At the transition-state theory on rev-vdW-DF2//r2SCAN+rVV10 level, the reaction Hf(NEtMe)4 → Hf(NEtMe)3* + NEtMe* (dissociative adsorption) on unpassivated β-Si3N4(0001) (in-plane supercell area 1.50 nm²) (remark: r2SCAN+rVV10 missed its lab check on barriers) shows a log10 of the surface reaction rate constant in s⁻¹, starting from the adsorbed state, at 100 °C of -1.5, a log10 of the surface reaction rate constant in s⁻¹, starting from the adsorbed state, at 200 °C of 1.6, a log10 of the surface reaction rate constant in s⁻¹, starting from the adsorbed state, at 300 °C of 3.6 and a log10 of the surface reaction rate constant in s⁻¹, starting from the adsorbed state, at 400 °C of 5.0.
According to transition-state theory on rev-vdW-DF2//r2SCAN+rVV10, the reaction H* + H* → H2(g) (recombinative desorption) at the two atoms of one dimer (Si-H and Si-H) on otherwise clean Si(001)-2×1, calculated in a cell of four dimers (in-plane supercell area 1.18 nm²) (remark: r2SCAN+rVV10 missed its lab check on barriers) has a common logarithm of the reaction rate constant over the barrier (s⁻¹) at T = 400 °C of -3.3, a common logarithm of the reaction rate constant over the barrier (s⁻¹) at T = 600 °C of 0.5, a common logarithm of the reaction rate constant over the barrier (s⁻¹) at T = 800 °C of 3.0 and a common logarithm of the reaction rate constant over the barrier (s⁻¹) at T = 1000 °C of 4.6.
At the transition-state theory on HSE06-D3(BJ)//r2SCAN+rVV10 level, the reaction Si2H6(g) → Si2H5* + H* (dissociative adsorption) at the two atoms of one dimer (bare Si and bare Si) on clean Si0.5Ge0.5(001)-2×1 (2.46 nm² cell) (remark: r2SCAN+rVV10 missed its lab check on barriers; one random arrangement of the alloy) shows a log10 of the surface reaction rate constant in s⁻¹, starting from the adsorbed state, at 1000 °C of 10.7.
At the transition-state theory on ωB97M-V//r2SCAN+rVV10 level, the reaction (O)2Sn(NMe2)2* + H2O → (O)2Sn(NMe2)(OH)* + HNMe2 (co-reactant's ligand exchange; following O-H* + Sn(NMe2)4 → O-Sn(NMe2)3* + HNMe2 and then O-H* + O-Sn(NMe2)3* → (O)2Sn(NMe2)2* + HNMe2; the grafted Sn is bonded to two O of the surface) on hydroxylated rutile SnO2 (110) surface with terminal and bridging OH densities of 4.7 and 4.7 nm⁻² respectively (in-plane supercell area 1.29 nm²) (remark: r2SCAN+rVV10 missed its lab check on barriers; a lower path may exist; sensitive to the slab's thickness; the products lie above the transition state; the starting fragment isn't quite the equation's) shows a log10 of the surface reaction rate constant in s⁻¹, starting from the adsorbed state, at 300 °C of 7.9 and a log10 of the surface reaction rate constant in s⁻¹, starting from the adsorbed state, at 400 °C of 8.7.
According to transition-state theory on rev-vdW-DF2//r2SCAN+rVV10, the reaction H* + Cl* → HCl(g) (recombinative desorption) at the two atoms of one dimer (Ge-H and Sn-Cl) on otherwise unpassivated Ge(001)-(2×1) (in-plane supercell area 2.56 nm²) (remark: r2SCAN+rVV10 missed its lab check on barriers; the products lie above the transition state; the reference surface relaxed to a lower form) has a common logarithm of the reaction rate constant over the barrier (s⁻¹) at T = 300 °C of 1.7, a common logarithm of the reaction rate constant over the barrier (s⁻¹) at T = 400 °C of 3.4 and a common logarithm of the reaction rate constant over the barrier (s⁻¹) at T = 500 °C of 4.6.
According to transition-state theory on ωB97M-V//r2SCAN+rVV10, the reaction O-H* + O-ZnMe* → (O)2Zn* + CH4 (later ligand exchange; following O-H* + ZnMe2 → O-ZnMe* + CH4; the grafted Zn is bonded to one O of the surface) on amorphous SiO2 with 4.1 OH/nm² (in-plane supercell area 1.45 nm²) (remark: r2SCAN+rVV10 missed its lab check on barriers; may be largely strain; one patch of a glass that a learned potential made) has a common logarithm of the reaction rate constant over the barrier (s⁻¹) at T = 100 °C of -4.9, a common logarithm of the reaction rate constant over the barrier (s⁻¹) at T = 200 °C of -1.3, a common logarithm of the reaction rate constant over the barrier (s⁻¹) at T = 300 °C of 1.0 and a common logarithm of the reaction rate constant over the barrier (s⁻¹) at T = 400 °C of 2.6.
According to transition-state theory on HSE06-D3(BJ)//r2SCAN+rVV10, the reaction PH3(g) → PH2* + H* (dissociative adsorption; PH2 goes to the Ge atom and H to the P atom) at the two atoms of one dimer (bare Ge and bare P) on 2×1-reconstructed clean Ge(001) (in-plane supercell area 2.56 nm²) (remark: r2SCAN+rVV10 missed its lab check on barriers; its electronic state is in doubt; the adsorbed state is at another site) has a log10 of the surface reaction rate constant in s⁻¹, starting from the adsorbed state, at 300 °C of 3.3, a log10 of the surface reaction rate constant in s⁻¹, starting from the adsorbed state, at 400 °C of 4.7 and a log10 of the surface reaction rate constant in s⁻¹, starting from the adsorbed state, at 500 °C of 5.7.
At the transition-state theory on RPBE//r2SCAN+rVV10 level, the reaction BH2* → BH* + H* (decomposition of an adsorbed fragment; the group's H moves to a surface C atom that is two bonds from its site) at two neighbouring atoms of a step's edge (C-BH2 and bare C) on stepped (0001) surface of 4H-SiC (bilayer step height), all other surface sites capped by H (in-plane supercell area 2.62 nm²) (remark: r2SCAN+rVV10 missed its lab check on barriers) shows a common logarithm of the reaction rate constant over the barrier (s⁻¹) at T = 1100 °C of 10.4, a common logarithm of the reaction rate constant over the barrier (s⁻¹) at T = 1350 °C of 10.8 and a common logarithm of the reaction rate constant over the barrier (s⁻¹) at T = 1600 °C of 11.1.
At the transition-state theory on r2SCAN+rVV10 level, the reaction SiH2Cl2(g) → SiHCl2* + H* (dissociative adsorption) at the two atoms of one dimer (bare Si and bare Si) on clean Si(001)-2×1, with one Ga atom in the nearest like top site that isn't bonded to the site (2.36 nm² cell) (remark: this method missed its lab check on barriers) shows a log10 of the surface reaction rate constant in s⁻¹, starting from the adsorbed state, at 800 °C of 10.2 and a log10 of the surface reaction rate constant in s⁻¹, starting from the adsorbed state, at 1000 °C of 10.4.
At the transition-state theory on rev-vdW-DF2//r2SCAN+rVV10 level, the etch step (*Ge)GeCl3 + Cl(g) → *Ge• + GeCl4(g) (Cl• breaking the last Ge-Ge back bond; once the site has reacted with 2 Cl2) on germanium (100)-(2×1) with a single chlorine on each dimer atom (1.28 nm² slab cell) (remark: r2SCAN+rVV10 missed its lab check on barriers; includes the strain of a crowded layer; semilocal DFT tends to lower or remove radicals' barriers) shows a log10 of the surface reaction rate constant in s⁻¹ at 25 °C, from the adsorbed state of 8.7, a log10 of the surface reaction rate constant in s⁻¹ at 250 °C, from the adsorbed state of 10.2 and a log10 of the surface reaction rate constant in s⁻¹ at 600 °C, from the adsorbed state of 11.0.
According to transition-state theory on r2SCAN+rVV10, the reaction SiH4(g) → SiH3* + H* (dissociative adsorption) at the two atoms of one dimer (bare Ge and bare Ge) on clean Si0.75Ge0.25(001)-(2×1) strained to Si (−1.0%) (in-plane supercell area 2.36 nm²) (remark: this method missed its lab check on barriers; one random arrangement of the alloy) has a log10 of the surface reaction rate constant in s⁻¹, starting from the adsorbed state, at 800 °C of 9.8 and a log10 of the surface reaction rate constant in s⁻¹, starting from the adsorbed state, at 1000 °C of 10.2.
According to transition-state theory on r2SCAN+rVV10, the etch step *Cu + *F → CuF(g) (the Cu is an adatom, and takes F from the terrace) on Cu(100) with 1.0 F/nm² on the terrace (1.01 nm² slab cell) (remark: not checked against measurements; a higher saddle may lie on the way; the products lie above the transition state) has a log10(k [s⁻¹]) of the activated step at 25 °C of 9.2, a log10(k [s⁻¹]) of the activated step at 250 °C of 10.7 and a log10(k [s⁻¹]) of the activated step at 600 °C of 11.5.
At the transition-state theory on r2SCAN+rVV10 level, the etch step *MoBr3 + *Br → MoBr4(g) (the Mo is an adatom, and takes Br from the terrace) on Mo(110) with 3.6 Br per nm² on its terrace (1.12 nm² cell) (remark: not checked against measurements; the products lie above the transition state) shows a common logarithm of the elementary-step rate constant in s⁻¹ at 25 °C, referenced to an intermediate of 6.8, a common logarithm of the elementary-step rate constant in s⁻¹ at 250 °C, referenced to an intermediate of 9.1 and a common logarithm of the elementary-step rate constant in s⁻¹ at 600 °C, referenced to an intermediate of 10.3.
According to transition-state theory on r2SCAN+rVV10, the reaction O-H* + HfBr4 → O-HfBr3* + HBr (first ligand exchange) on hydroxylated HfO2 (monoclinic) (-111), 2.3 terminal + 2.3 bridging OH/nm^2 (in-plane supercell area 1.31 nm²) (remark: this method missed its lab check on barriers; a lower path may exist; other bonds change too; the products lie above the transition state) has a log10 of the surface reaction rate constant in s⁻¹, starting from the adsorbed state, at 100 °C of 2.9, a log10 of the surface reaction rate constant in s⁻¹, starting from the adsorbed state, at 200 °C of 5.0, a log10 of the surface reaction rate constant in s⁻¹, starting from the adsorbed state, at 300 °C of 6.3 and a log10 of the surface reaction rate constant in s⁻¹, starting from the adsorbed state, at 400 °C of 7.2.
According to transition-state theory on r2SCAN+rVV10, the reaction O-H* + Ti(OiPr)4 → O-Ti(OiPr)3* + iPrOH (first ligand exchange) on hydroxylated monoclinic ZrO2(001), with 7.5 bridging OH per nm² (1.07 nm² cell) (remark: this method missed its lab check on barriers; crowded by its periodic images; the products lie above the transition state) has a log10 of the surface reaction rate constant in s⁻¹, starting from the adsorbed state, at 100 °C of 10.9, a log10 of the surface reaction rate constant in s⁻¹, starting from the adsorbed state, at 200 °C of 11.2, a log10 of the surface reaction rate constant in s⁻¹, starting from the adsorbed state, at 300 °C of 11.4 and a log10 of the surface reaction rate constant in s⁻¹, starting from the adsorbed state, at 400 °C of 11.5.
According to transition-state theory on HSE06-D3(BJ)//r2SCAN+rVV10, the etch step *Al + *NH2 + HF(g) + NH3(g) → *Al-F + NH3(g) + NH3(g) (HF turning NH2 into NH3, with NH3 as the proton's relay) on (0001) surface of AlN with 3/4 of the first-layer aluminum atoms bonded to NH2 and 1/4 to NH3 (A_cell = 1.00 nm²) (remark: not checked against measurements; the polar slab has an unscreened field) has a log10 k (k in s⁻¹, reaction from the adsorbed state, 25 °C) of -15.1, a log10 k (k in s⁻¹, reaction from the adsorbed state, 250 °C) of -3.6 and a log10 k (k in s⁻¹, reaction from the adsorbed state, 600 °C) of 2.5.